the gas-phase dissociative electron attachment e⁻ + Ni(O)H → NiO + H⁻
functional: B2GP-PLYP-D3(BJ)//ωB97X-D3(BJ)
remark: not checked against measurements; a ground state's spin is unsure; spin-contaminated
Eth (thermochemical, 0 K): 1.88 eV

Pd5SnP [No. 123], r2SCAN lattice parameters and atomic positions
functional: LAK + Boltzmann transport with a constant mean free path
remark: not checked against measurements
three-axis-averaged transverse orbital Δρ/ρ(0) at Bℓ = 100 T nm (ℓ the mean free path): 0.97 %
three-axis-averaged transverse orbital Δρ/ρ(0) at Bℓ = 1000 T nm (ℓ the mean free path): 36 %
orbital LMR at B × MFP = 100 T nm (mean of three axes): 0.59 %
orbital LMR at B × MFP = 1000 T nm (mean of three axes): 18 %

aqueous reaction in which the HO2⁻ anion oxidizes the silicon–germanium bond of the SiGe model cluster Si(GeH3)(OH)2-GeH3, multistep oxidation in 1 M etchant with 3 extra explicit solvent waters
functional: ωB97M-V/C-PCM//B3LYP-D4
remark: this method missed its lab check
Gibbs free energy of the reactant complex relative to the separated reactants at 25 °C: -25.8 kJ/mol
G(TS1) − G(separated reactants) for Si–O formation at 25 °C: 11.9 kJ/mol
Gibbs free energy of the intermediate (adduct) relative to the separated reactants at 25 °C: -22.1 kJ/mol
ΔG(TS2) vs. separated reactants (Ge–O forming, Si–Ge and O–O breaking, H transfer, 25 °C): 5.1 kJ/mol
relative Gibbs energy of the post-reaction complex (25 °C, separated reactants as zero): -480.1 kJ/mol

o-HfO2(100) on a-SiO2, mean line of the regular O atoms inside the orthorhombic HfO2 in a stack
functional: r2SCAN ΔSCF on HSE06 geometries
remark: one small model of the interface
core-level O 1s binding energy (from the valence band maximum of orthorhombic HfO2, calibrated to one measured line): 528.09 eV

overlayer of SiH3 on Si-terminated TiSi(210) (b < c < a setting), simulation cell of 0.97 nm² in the surface plane
functional: RPBE//rev-vdW-DF2
remark: not checked against measurements
E_form per adsorbate (mean, 8.2 nm⁻², reference states SiH4(g), H2(g)): 0.23 eV

second transition state (TS2) in the mechanism by which HF cleaves the Y–O bond of Y(OH)F(H2O)-OY(OH)2(H2O) (a cluster representing Y2O3) in water, 3 further explicit waters, etchant at 1 mol/L, a path on which the metal first binds the new group; at this point: 2 H transfers
functional: ωB97M-V/SMD//B3LYP-D4
WBI of the Y–O bond to the leaving group: 0.21
IAO charge on the central Y atom: 1.51 e
q_IAO(leaving O): -0.69 e

amorphous InGaZnO4 of low density (4.75 g/cm³), In atom (bonded to 4 O; to 5 O without the defect; 2.62 Å from the defect) at an O vacancy holding one H (charge -1; as H on metal; the missing O was bonded to 3 In; nearest metals In at 2.0 Å, In at 2.6 Å, In at 2.9 Å, Zn at 3.1 Å and In at 3.6 Å)
functional: r2SCAN
remark: such values missed their lab check, which had only other elements; a learned potential made the glass; metals trap two of the electrons, and in HSE06 such forms are almost never as stable as charge +1
C_Q(¹¹⁵In): 505 MHz
EFG asymmetry parameter η: 0.25

the reaction CH2CHCO* → CHCHCO* + H* on Ru(0001)
functional: rev-vdW-DF2
remark: this method missed its lab check
reaction barrier measured from the adsorbed reactant: 0.21 eV

beta-trisilicon tetranitride, point defect C_Si, charge -3, spin 1/2, about C1 symmetry, nucleus: Si with 4 N at 1.72 to 1.77 Å, 2.92 Å from the atom with the most spin
functional: HSE06
remark: this charge is never the stable one
spin density integrated over the atom's Voronoi cell: 0.015 electrons
atomic s spin population ρs (PAW sphere): 0.003 electrons
spin-up minus spin-down p occupation in the atom's PAW sphere: 0.005 electrons
d contribution to the site's PAW-sphere spin magnetisation: 0.003 electrons

reaction AlH(N(CH3)2)2* → Al(N(CH3)2)2* + H* on Al-terminated RuAl(100)
functional: rev-vdW-DF2
remark: this method missed its lab check
reaction barrier measured from the adsorbed reactant: 1.23 eV
saddle-point energy with respect to the gaseous reactant: -2.10 eV

4H-carborundum [No. 186], H_i-N_i complex, 4H polytype, charge +1, spin 1/2, about Cs symmetry, nucleus: Si with 4 C at 1.84 to 1.88 Å, 2.65 Å from the atom with the most spin, mean of 2 alike
functional: PBEsol on HSE06 geometries
spin density integrated over the atom's Voronoi cell: 0.046 electrons

adsorbate-free Cu(111), intact adsorbed MeCHO, areal coverage of 1.14 per square nanometer
functional: r2SCAN on r2SCAN+rVV10 geometries
post-adsorption work function φ: 3.51 eV

neutral F atom interacting with a neutral Ge atom in vacuum, lowest state found, referenced to the free atoms
functional: scalar-relativistic Hartree-Fock
remark: not checked against measurements
pair interaction energy at an interatomic distance of 0.45 Å: 786.6 eV
pair interaction energy at an interatomic distance of 0.5 Å: 574.8 eV
pair interaction energy at an interatomic distance of 0.6 Å: 326.7 eV
pair interaction energy at an interatomic distance of 0.7 Å: 198.2 eV
pair interaction energy at an interatomic distance of 0.8 Å: 120.9 eV
pair interaction energy at an interatomic distance of 0.9 Å: 69.85 eV

YAG (Y3Al5O12) [Ia-3d], Ru on Al's site, on the 16a site with 6 O neighbours at a mean 1.92 Å
functional: DD-RSH-CAM
remark: less sure for a partly filled d or f shell; the carriers may be the host's own; a charge may not be stable; the host's gap may be too wide
(3+/2+) triple donor level above the valence band: 1.35 eV
(3+/2+) triple donor level below the conduction band: 6.73 eV

dinickel silicide [No. 62], (011)-oriented surface, outer planes as cut: Ni2/Ni2/Ni2/Si2 at depths of 0.0/0.3/1.2/1.4 Å, axes: 5.0 × 3.7 × 7.0 Å
functional: optB88-vdW//rev-vdW-DF2
remark: not checked against measurements
surface energy σ (at mid-range chemical potentials): 2.41 J/m²

pristine (111) face of Cu2O, ordered monolayer of the sulfonic acid C12H26O3S (R-SO3H → RSO3* + H*, R = dodecyl, H* on a surface anion), packing density 4.84 molecules/nm², 3 per supercell
functional: BEEF-vdW on rev-vdW-DF2 geometries
remark: this kind of calculation missed its lab check; such changes were mostly too negative; a non-stoichiometric surface may be more stable; not every molecule is bonded to the surface; protons moved, so the layer isn't quite the equation's product; includes a rearrangement of the surface
work function shift relative to the uncoated surface, from the vacuum potential step in the absence of band bending: -0.28 eV

bare Si(100), with buckled dimers (p(2×2)), C atom (in C9H17HfN2; bonded to 3 H and N; one of 4 alike) of the adsorbed product of the step HfCp(NMe2)3 → Hf(C5H5)(NMe2)2* + NMe2*, coverage 0.85 per nm²
functional: PBEsol ΔSCF on r2SCAN+rVV10 geometries
remark: its lab check passed, but had no case like this; the product may have lower forms
carbon 1s ionisation energy referred to the adsorbate-free surface's vacuum level after calibration against a single measured line: 290.60 eV

monoclinic hafnium(IV) oxide [No. 14], point defect Ni_Hf, total magnetic moment 2 μB for q = 0 and 1 μB for q = -1
functional: HISS
remark: the spin is unsure; a lower electronic state was found; such values missed their lab check
vertical luminescence energy for conduction-band electron capture, initial defect charge 0: 3.52 eV
E_opt (vertical), electron photoionization to the conduction band from charge -1: 6.43 eV

the aqueous oxidation of the Ge-H bond of GeH(SiH3)2-H (a cluster model of SiGe) by peracetic acid, 3 further explicit waters, etchant at 1 mol/L, one-step oxidation
functional: r2SCAN-D4/SMD//B3LYP-D4
remark: this method missed its lab check; the change with temperature is unreliable; B3LYP-D4 and ωB97M-V disagree, so the saddle may be misplaced; ωB97M-V's barriers for Ge and SiGe are far above those from measured etch rates
log10 of the Eyring rate constant per bond (s⁻¹) at 80 °C and 1 M etchant: 1.3

monoclinic (P21/c) HfO2 with Ta on 12.5% of the cation sites and N on 6.25% of the anion sites, stress-free, one quasi-random Hf28Ta4O60N4 cell
functional: HSE06 on r2SCAN+rVV10 geometries
remark: not checked against measurements
theoretical band gap (counting any defect levels): 4.62 eV

Cu2As [No. 129]
functional: r2SCAN
remark: not checked against measurements
Cu s contribution to the projected density of states at the Fermi level: 4 %
Cu p-state weight in the summed PDOS at EF: 6 %
PDOS_Cu-d(EF)/ΣPDOS(EF): 33 %
As s contribution to the projected density of states at the Fermi level: 3 %
As p-state weight in the summed PDOS at EF: 54 %

zinc blende SiGe, point defect N_Si, chemically ordered alloy, total spin moment of 1 μ_B in the 0 charge state and 0 μ_B in the -1 charge state, with the -1 state in a metastable geometry
functional: r2SCAN
remark: the same atoms are lower as another defect; such values missed their lab check
energy released on relaxing charge state 0 from the equilibrium geometry of charge state -1 to its own: 0.03 eV
HR factor, q = 0, starting at the q = -1 geometry: 1.2
ħΩ (charge 0, 0/-1 configuration coordinate): 27 meV
energy released on relaxing charge state -1 from the equilibrium geometry of charge state 0 to its own: 0.03 eV
HR factor, q = -1, starting at the q = 0 geometry: 1.2
ħΩ (charge -1, 0/-1 configuration coordinate): 27 meV

C2H4/t-WSi2(112) (Si-terminated)
functional: detailed balance with unit sticking on rev-vdW-DF2
remark: this method missed its lab check on binding energies
log10 of the desorption rate constant in s⁻¹ at 200 °C: 3.0
log10 of the desorption rate constant in s⁻¹ at 300 °C: 5.4
log10 of the desorption rate constant in s⁻¹ at 400 °C: 7.1

adsorbed HCN on the Mo–Si-terminated t-MoSi2(110) surface (t = tetragonal)
functional: r2SCAN+rVV10//rev-vdW-DF2
remark: the same calculation in rev-vdW-DF2 missed its lab check on binding energies
harmonic ΔG_ads at 200 °C, 10 Pa: -1.08 eV
harmonic ΔG_ads at 300 °C, 10 Pa: -0.81 eV
harmonic ΔG_ads at 400 °C, 10 Pa: -0.55 eV

tetraboron carbide [No. 8], point defect Co_i
functional: HSE06
nearest-neighbor Co-B distance (charge state +2): 2.01 Å
nearest-neighbor Co-B distance (charge state +1): 2.02 Å
nearest-neighbor Co-B distance (charge state 0): 1.92 Å
nearest-neighbor Co-B distance (charge state -1): 1.90 Å

wurtzite AlN with 16.7% Zn and 16.7% Ti on the cation sublattice, (0001) epitaxial film, -2% biaxial strain, alloy modeled by one Al32Zn8Ti8N48 SQS
functional: LDA
remark: not checked against measurements
open-circuit longitudinal sound velocity along the c axis: 9.43 km/s

the gas-phase dissociative ionization e⁻ + PH(NH2) → P(NH2)⁺ + H + 2 e⁻
functional: ωB97M-V//ωB97X-D3(BJ)
remark: not checked against measurements; a structure keeps a stray imaginary mode
Eth (thermochemical, 0 K): 10.64 eV

gaseous CoS2⁻, quintet, anion of: cobalt disulfide
functional: ωB97M-V//ωB97X-D3(BJ)
remark: the triplet is spin-contaminated, so the true gap may differ much; a ground state's spin is unsure
electronic energy difference (triplet minus quintet): -0.01 eV

Mo(110) with half a monolayer of O adsorbed at three-fold hollows in a (2×1) pattern, C atom (bonded to H and 2 C, and to Mo of the surface) of intact adsorbed (benzene)(1,3-cyclohexadiene)ruthenium, areal coverage of 0.89 per square nanometer
functional: RPBE ΔSCF on r2SCAN+rVV10 geometries
remark: its lab check passed, but had no case like this; partly dissociated, with a bond stretched by over 18%; at best metastable, as a reacted form is lower
C 1s XPS peak position on a Fermi-referenced binding-energy scale calibrated with one measured line: 283.95 eV

amorphous SiO2 with 4.1 OH per nm², reaction O-H* + Ru(acac)3 → O-Ru(acac)2* + Hacac (Ru(acac)3 = tris(acetylacetonato)ruthenium) at a full inhibitor layer of acetic acid (bound by AcOH + OH* → C2H3O2* + H2O; 3.4 per nm²), 1.45 nm² cell, gas at 10 Pa
functional: transition-state theory on r2SCAN+rVV10
remark: not checked against measurements; an unconfirmed saddle; one patch of a glass that a learned potential made; the slab has a lower form; with estimated vibrations
log10 of the rate constant of the reverse reaction in s⁻¹ at 250 °C: 8.4
log10 of the reactive uptake coefficient at 250 °C: -20.5

decomposition SiI2CH2CHCH2* → SiICH2CHCH2* + I* over Si-terminated IrSi(011), indexed with b < a < c
functional: RPBE//rev-vdW-DF2
remark: not checked against measurements
reaction energy with each species adsorbed separately: -0.58 eV

gaseous MoCl2Br2⁻, quartet, anion of: dibromodichloromolybdenum
functional: ωB97M-V//ωB97X-D3(BJ)
remark: the doublet is spin-contaminated, so the true gap may differ much
electronic energy difference E(doublet) − E(quartet): 0.45 eV